According to HSE, the (010) surface of Pb6S5Te (space group C2/m) (12.8 Å film) has a mean nearest-neighbour (NN) spacing of 2.756 angstrom, an extent of the slab's atomic coordinates along the surface normal of 11.27 angstrom and a smallest interatomic separation of 2.690 angstrom.
According to PBEsol+SOC, a (10$\bar{1}$0) slab of hexagonal Fe-Sn compound Fe$_{3}$Sn (space group #194) (4.6 Å film) has a density of states N(E) averaged over approximately E$_{F}$ ± 0.2 eV of 0.902 states/eV per atom, a highest spin magnetic moment among all atomic sites of 2.482 Bohr magnetons and a largest orbital moment magnitude on any atom of 0.073 Bohr magnetons.
According to BEEF-vdW, the neutral N vacancy (V$_\text{N}$) (next to 6 Ta) in hexagonal Ta$_{2}$MoN$_{3}$ (tantalum molybdenum nitride) (space group #187) (24-atom cell, from the pure elements) has a defect formation energy of 3.84 eV.
At the HSE level, Ga incorporated on the Zn sublattice (Ga$_\text{Zn}$) in monoclinic As2 Pd7 Sb2 Zn1 (space group #12) (1 in 4) shows a density of states N(E) averaged over approximately E$_{F}$ ± 0.4 eV of 0.322 states/eV per atom.
According to PET-OMat-S (machine-learned potential), tetragonal Sr-Ag compound Sr$_{4}$Ag (space group #87) has a bulk modulus B$_{0}$ of 15 GPa.
At the GGA-PBEsol level, a neutral Zr vacancy in Zr3N (space group R-3c) (32-atom cell, N-rich) shows a defect formation energy of 2.37 eV.
At the HSE level, a (110) slab of tetragonal HfZr$_{3}$N$_{4}$ (hafnium zirconium nitride) (space group #123) (6.8 Å film) shows a work function φ of 2.03 eV.
According to r²SCAN, monoclinic Ba$_{2}$ZnO$_{3}$ (barium zinc oxide) (space group #15) (remark: doubtful) has a m$_{h}$* (harmonic average over directions) of 2.046 m₀.